Ir₂TcW (space group Cmcm, orthorhombic) by r²SCAN → formation energy -0.38 eV/atom
Fe5Al8 (space group I4/m) by r²SCAN → formation energy -0.18 eV/atom
HfInF₅ (space group Cmcm, orthorhombic) by HSEsol → formation energy -3.30 eV/atom
Sb2O5 (space group C2/c), no spin by r²SCAN → formation energy -1.42 eV/atom; vs measured: Sb2O5 (C2/c): formation enthalpy = -234 kcal/mol (298 K)
Ti₈Ge₁₅OsO₄₈ (space group P1, triclinic) by HSE06 → formation energy -2.11 eV/atom
LiBiO₄H₂ (space group P1, triclinic) by r2SCAN+D4 → formation energy -1.25 eV/atom
Ti₂Al₂CsF₁₅ (space group C2, monoclinic) by r²SCAN → formation energy -3.71 eV/atom
Au₂Ag (space group Immm, orthorhombic) by r²SCAN → formation energy -0.06 eV/atom
Ba2PdSi (space group P21/m) by r²SCAN → formation energy -0.60 eV/atom
Cd₃AgO₄ (space group Pm-3m, cubic) by r²SCAN → formation energy -0.96 eV/atom
SmSrSbS₄ (space group Pnma, orthorhombic) by r2SCAN+rVV10 → formation energy -1.72 eV/atom
InLiN (space group P6₃/mmc, hexagonal) by r²SCAN → formation energy -0.36 eV/atom
magnesium tungstate (space group Pbcn, orthorhombic) by r²SCAN → formation energy -2.61 eV/atom; vs measured: MgWO4 (P2/c): formation enthalpy = -1518 kJ/mol, or -2.622 eV/atom
Ta₃Zr₆Li₂C₆O₆ (space group C2/m, monoclinic) by r²SCAN → formation energy -1.93 eV/atom
ordered Hg₀.₅Cd₀.₅Te (space group P4₂/m, tetragonal) by r2SCAN+rVV10 → formation energy -0.27 eV/atom
RuRe₅N₂ (space group P2/m, monoclinic) by r²SCAN → formation energy -0.06 eV/atom
Mo₂CuLuO₈ (space group I-4, tetragonal) by r²SCAN → formation energy -2.29 eV/atom
Al₃Ga₅PdO₁₄ (space group R3, rhombohedral) by r²SCAN → formation energy -2.20 eV/atom
KHf2ZrC2O2 (space group R-3m) by r²SCAN → formation energy -1.95 eV/atom
Ir₂LiGe (space group Fm-3m, cubic) by r²SCAN → formation energy -0.43 eV/atom
PdSr₂Se (space group R-3m, rhombohedral) by r2SCANh → formation energy -1.41 eV/atom
Zr5TaC6 (space group C2/c) by r²SCAN → formation energy -0.98 eV/atom
Ir₆RuLi₃ (space group P-6m2, hexagonal) by r2SCAN+rVV10 → formation energy 0.00 eV/atom
Mn3Pd2 (space group C2/m) by r2SCAN+rVV10 → formation energy -0.41 eV/atom
Sr₂₁Ba₆O₂₆ (space group I4mm, tetragonal) by r²SCAN → formation energy -2.83 eV/atom
AlGa₂Se₂S₂ (space group P-3m1, trigonal) by r2SCAN+rVV10 → formation energy -0.87 eV/atom
Ir₅FeLa₄ (space group C2/m, monoclinic) by r²SCAN → formation energy -0.65 eV/atom
Hf3Ni4Sb4 (space group I-42m) by r²SCAN → formation energy -0.67 eV/atom
Mg₂₄PN₁₅ (space group C2, monoclinic) by r2SCANh → formation energy -0.88 eV/atom
W₃B (space group Cmcm, orthorhombic) by r²SCAN → formation energy -0.12 eV/atom
Lu8Hf3Se18 (space group C2/m) by r2SCAN+D4 → formation energy -1.90 eV/atom
Nd₃SbSe₃ (space group R3c, rhombohedral) by r²SCAN → formation energy -1.95 eV/atom